DFT results

WMo<sub>3</sub>S<sub>2</sub>Se<sub>6</sub> (Pmm2), vanadium substitutional on Mo (site 2 of 3), 1 out of 6 by PBEsol (remark: doubtful: it includes the strain energy of another functional's geometry) => substitution energy 0.03 eV
α-PbO2-type titanium(IV) oxide, Ce substitutional on Ti (Ce<sub>Ti</sub>), 1 out of 8 by r²SCAN (remark: doubtful: it includes the strain energy of another functional's geometry) => substitution energy -0.01 eV
NaCuZrS<sub>3</sub> (sodium copper zirconium sulfide) (Cmcm), Co substitutional on Cu (Co<sub>Cu</sub>), 1 out of 6 by r2SCAN+rVV10 (remark: doubtful: it includes the strain energy of another functional's geometry) => substitution energy 0.20 eV
Ba<sub>4</sub>N<sub>2</sub>FBr (R-3m), S substitutional on N (S<sub>N</sub>), 1 out of 8 by LDA (remark: doubtful: it includes the strain energy of another functional's geometry) => substitution energy -2.05 eV
Mg2Si (Pnma), Ge substituting for Si, 1 in 16 by PBEsol => substitution energy -0.38 eV
silicon(IV) oxide (SiO<sub>2</sub>) (Cc), Sb substitutional on Si (Sb<sub>Si</sub>) (site 2 of 2), 1 out of 12 by r2SCAN+D3(BJ) => substitution energy 6.52 eV
Cu<sub>2</sub>ZnSnO<sub>4</sub> (copper zinc tin oxide) (Pmm2), Mg substitutional on Cu (Mg<sub>Cu</sub>) (site 1 of 2), 1 out of 8 by HSE06+D3(BJ) (remark: doubtful: it includes the strain energy of another functional's geometry) => substitution energy -4.02 eV
MgIn2 (I4/mmm), Cd substituting for Mg, 1 in 9 by LDA (remark: doubtful: it includes the strain energy of another functional's geometry) => substitution energy 0.21 eV
I (C2), Cl substituting for I (site 3 of 4), 1 in 24 by PET-OMat-S+D3(BJ) (machine-learned potential) => substitution energy -0.41 eV
CsMg2Zn2As3 (P-4m2), K substituting for Cs, 1 in 4 by MACE-MPA-0 (machine-learned potential) => substitution energy 0.18 eV
intermetallic YPdSn (P31m), Pt substitutional on Pd (Pt<sub>Pd</sub>) (next to 6 Sn and 3 Y), 1 out of 9 by rev-vdW-DF2 (remark: doubtful: it includes the strain energy of another functional's geometry) => substitution energy -0.36 eV
NbWAlC (niobium tungsten aluminum carbide) (P-3m1), Hg substitutional on Al (Hg<sub>Al</sub>), 1 out of 8 by PBEsol => substitution energy 0.93 eV
intermetallic NiPt (C2/m), Zn substitutional on Ni (Zn<sub>Ni</sub>) (next to 4 Ni and 8 Pt), 1 out of 16 by HSE06 (remark: doubtful: it includes the strain energy of another functional's geometry) => substitution energy -1.38 eV
intermetallic La<sub>9</sub>ScSn<sub>2</sub> (P4/mmm), In substitutional on Sn (In<sub>Sn</sub>), 1 out of 4 by AM05 (remark: doubtful: it includes the strain energy of another functional's geometry) => substitution energy 0.70 eV
rock-salt titanium(IV) carbide, Ca substitutional on Ti (Ca<sub>Ti</sub>), 1 out of 16 by MACE-MPA-0 (machine-learned potential) => substitution energy 5.12 eV
Ti<sub>3</sub>C<sub>2</sub>Si MAX phase, Sn substitutional on Si (Sn<sub>Si</sub>), 1 out of 8 by PBEsol => substitution energy 0.47 eV
TaO2F (Imma), Nb substituting for Ta, 1 in 8 by MACE-MPA-0 (machine-learned potential) => substitution energy 1.14 eV
In<sub>3</sub>GaAsSb<sub>3</sub> (R3m), Si substitutional on In (Si<sub>In</sub>) (next to 3 As and 1 Sb), 1 out of 12 by PET-OMat-S (machine-learned potential) => substitution energy 1.23 eV
dizirconium silicide (Zr<sub>2</sub>Si) (I4/mcm), Mn substitutional on Zr (Mn<sub>Zr</sub>), 1 out of 16 by PBEsol => substitution energy 1.85 eV
LiZnBO3 (P-1), Ga substituting for B (site 2 of 2), 1 in 8 by AM05 (remark: doubtful: it includes the strain energy of another functional's geometry) => substitution energy 2.58 eV
MnCo<sub>2</sub>Ge (manganese cobalt germanide) (Fm-3m), Ga substitutional on Ge (Ga<sub>Ge</sub>), 1 out of 8 by r²SCAN => substitution energy 0.10 eV
intermetallic HfNi<sub>4</sub>Al<sub>3</sub> (R-3m), Pb substitutional on Al (Pb<sub>Al</sub>) (8-fold site), 1 out of 12 by PET-MAD-S 1.6 (machine-learned potential) => substitution energy 2.80 eV
Zn3SSe2 (Cm), As substituting for Se (site 1 of 4), 1 in 12 by r²SCAN => substitution energy 2.26 eV
chalcopyrite copper gallium ditelluride, Pt substitutional on Ga (Pt<sub>Ga</sub>), 1 out of 8 by r²SCAN (remark: doubtful) => substitution energy 1.22 eV